DFT results

Ni12Si5 (I4/m) by r²SCAN -> net magnetic moment μ 0.00 μ_B/atom
K3NaSn2O6 (C2/m) by r2SCANh -> calculated minimum direct energy gap 4.44 eV, calculated band gap including spin-orbit coupling 4.27 eV, density 4.68 g/cc, decomposition energy ΔEd (compound minus competing phases) -28 meV/atom